Calculated properties

## rhombohedral PuRb3S8Y3 (space group R-3m)
r²SCAN+rVV10 shifted to the HSE06 gap results
calculated E_onset − E_g: 0.20 eV
absorption threshold for vertical transitions at α = 10 μm⁻¹: 4.06 eV
589 nm absorption coefficient due to k-conserving transitions: 0.00 per μm
limiting efficiency of a 0.5-micrometre-thick solar cell based on the direct absorption spectrum: 16.1 %

## orthorhombic BaIrO6Tl2 (space group Pmn21)
r2SCAN results
EFG V_zz (Tl): -15.2 ×10²¹ V/m²
Tl quadrupolar asymmetry parameter η_Q: 0.17
EFG V_zz (Ba): -17.7 ×10²¹ V/m²
Ba quadrupolar asymmetry parameter η_Q: 0.56
abs(C_Q) for Ba: 101 MHz
highest-frequency Ba NQR line: 53.2 MHz